Hf2Ni3Cu4 in C2/m, No. 12, (001) face, 12.0 Å film by DFT-HSE06 → work function 4.5 eV
Y2Fe3Si in P63/mmc, (10-10) surface, 8.8 Å film by DFT-HSE06 → net moment 1.2 μB per atom
NiSn2 in Fm-3m, neutral Sn-on-Ni antisite, 24-atom cell by DFT-HSE06 (remark: doubtful) → density of states within about 0.4 eV of the Fermi level 0.401 states/eV per atom
Hf3RhPd2Al3 in P-62m, No. 189 by HSEsol → density of states within about 0.2 eV of the Fermi level 0.420 states/eV per atom
BaFeNiP2O8 in R3, No. 146 by GAM → density of states within about 0.4 eV of the Fermi level 0.469 states/eV per atom, spin polarisation near the Fermi level -100 %, largest spin moment on one atom 3.752 μB
Rb2RuI6 in Fm-3m, No. 225 by DFT-r2SCAN → largest spin moment on one atom 1.469 μB
LaTiIr2Ga in I-4m2, (100) surface, 4.1 Å film by DFT-r2SCAN → work function 3.5 eV
CdO (cadmium(II) oxide) in I4/m, No. 87, neutral O vacancy, 24-atom cell, Cd-rich by PET-OMat-S (machine-learned potential) → defect formation energy 0.6 eV